Simulation summary

PbSiC<sub>2</sub> (space group P3m1, #156), silicon-site gallium (Ga<sub>Si</sub>) (site 1 of 3), Ga doping level: 16.7% by DFT (PBEsol) -> lattice constant a 3.405 Å, c-axis length 17.06 Å, mean dopant-site bond length (CN = 4) 2.073 Å, ΔV<sub>atom</sub>/V<sub>atom</sub> 1.811 %
gallium(III) antimonide-I by DFT (PBE) -> lattice constant a 6.215 Å, calculated density 5.299 g/cm³, ⟨d<sub>NN</sub>⟩ 2.691 Å, shortest interatomic contact 2.691 Å [lab value: a = 6.095 Å (zincblende), density = 5.61 g/cm³ (300 K)]
CuAgCo (space group P3m1, #156) by DFT (PBEsol) (remark: not the ground state) -> lattice constant a 2.638 Å, c-axis length 6.467 Å
InGa2N3 (space group P3m1), P substituting for N (site 2 of 6), 1 in 18 by DFT (PBE) -> lattice constant a 3.375 Å, c-axis length 16.57 Å, mean dopant-site bond length (CN = 4) 2.284 Å, ΔV<sub>atom</sub>/V<sub>atom</sub> 3.426 %